crystal & symmetry & system & theory & remark & result \\
\hline
trigonal MnTi2Te4 & P-3m1, No. 164 & - & r2SCAN+rVV10 & - & formation energy per atom -0.70 eV per atom \\
tetragonal VCu & P4/nmm, No. 129 & - & DFT (r2SCAN) & - & maximum local magnetic moment 1.34 μB; saturation magnetic polarisation Js 0.00 T; magnitude of the spin polarisation P at the Fermi energy 0.00 %; E(lowest non-FM order) − E(FM) -37 meV per magnetic atom \\
cubic V4BS8 & F-43m, No. 216 & - & DFT (r2SCAN) & - & theoretical bandgap 0.00 eV \\
orthorhombic InGe3N5 & Pna21, No. 33 & - & DFT (r2SCAN) & - & average volume per atom 13.2 Å3/atom \\
monoclinic Ti11S2 & C2/m, No. 12 & - & DFT (r2SCAN) & - & modulus of rigidity (G) 47 GPa; Young's modulus (Y) 124 GPa \\
orthorhombic BaY2Te4 & Pnma, No. 62 & start: r²SCAN & G0W0 from r2SCAN & - & lowest direct r2SCAN+G0W0 bandgap 1.97 eV; minimum direct gap minus fundamental gap from G0W0 on top of r2SCAN 0.00 eV \\
rhombohedral CaZr(BO3)2 & R-3, No. 148 & - & DFT (r2SCAN) & - & B0 123 GPa \\
trigonal CaLa2ZrSe6 & P-31m, No. 162 & - & DFT (r2SCAN) & - & magnetic moment per atom 0.00 Bohr magnetons per atom \\
orthorhombic ordered Sc0.75Ga0.25N & Pmn21, No. 31 & - & DFT (r2SCAN) & - & density ρ 4.66 g/cm3; energy relative to competing phases 142 meV atom⁻¹; cohesive energy 5.92 eV per atom \\
monoclinic Li2NiMn(PO4)2 & P21/m, No. 11 & - & r2SCAN+U & - & maximum local magnetic moment 4.23 μB; saturation magnetic polarisation Js 0.00 T; E(lowest non-FM order) − E(FM) -14 meV per magnetic atom \\
monoclinic K2Ba4Sr2Cr2ZrTiRu4O24 & C2/m, No. 12 & - & DFT (r2SCAN) & - & energy gain ΔE of the lowest spin order identified, collinear or noncollinear, vs. the candidate's own order 5.4 meV per magnetic atom; energy lowering due to spin noncollinearity with the structure frozen 10.1 meV per magnetic atom; ∠(Si, Sj) for the closest spins that are neither parallel nor antiparallel 161 °; energy gain of noncollinear order over the lowest collinear state 5.4 meV per magnetic atom; energy lowering from the most stable planar or collinear to a non-coplanar spin structure 0.0 meV per magnetic atom; ΔE = E(FM) − E(lowest order, noncollinear included) 235 meV per magnetic atom \\
hexagonal SrVO3F & P-62c, No. 190 & - & r2SCAN+rVV10 & - & average volume per atom 14.1 Å3/atom \\
tetragonal CuHgPCl & I4/mmm, No. 139 & - & r2SCAN+rVV10 & - & magnetic moment per atom 0.00 Bohr magnetons per atom \\
Ba2GaO3 & P21/c & - & DFT (r2SCAN) & - & magnetic moment per atom 0.00 Bohr magnetons per atom \\
monoclinic SiAs2Se5 & C2, No. 5 & - & r2SCAN+rVV10 & - & density ρ 3.71 g/cm3; energy relative to competing phases 67 meV atom⁻¹; cohesive energy 3.26 eV per atom \\
Al2Ge & Pmma & - & DFT (r2SCAN) & - & formation energy per atom 0.08 eV per atom \\
orthorhombic MnFeGe2 & Amm2, No. 38 & - & DFT (r2SCAN) & the magnetic order is undecided & maximum local magnetic moment 3.48 μB; saturation magnetic polarisation Js 0.98 T; magnitude of the spin polarisation P at the Fermi energy 17 %; E(lowest non-FM order) − E(FM) 0.0 meV per magnetic atom \\
triclinic ScMoO3 & P-1, No. 2 & - & DFT (r2SCAN) & - & average volume per atom 11.6 Å3/atom \\
rhombohedral Co3CuBeSi3 & R3, No. 146 & - & DFT (r2SCAN) & - & B0 213 GPa \\
trigonal ZrB3 & P-3m1, No. 164 & - & DFT (r2SCAN) & - & formation energy per atom -0.67 eV per atom \\
tetragonal Cs3In5Ga4 & I-4m2, No. 119 & - & an optimally tuned hybrid with spin-orbit coupling & - & theoretical bandgap 0.33 eV \\
tetragonal Rb5S4F & I4/mcm, No. 140 & - & r2SCAN+rVV10 & - & theoretical bandgap 2.06 eV \\
tetragonal MnN2 & P-4m2, No. 115 & - & DFT (r2SCAN) & - & modulus of rigidity (G) 28 GPa; Young's modulus (Y) 69 GPa \\
CaBi & P63/mmc & - & DFT (r2SCAN) & - & formation energy per atom -0.94 eV per atom \\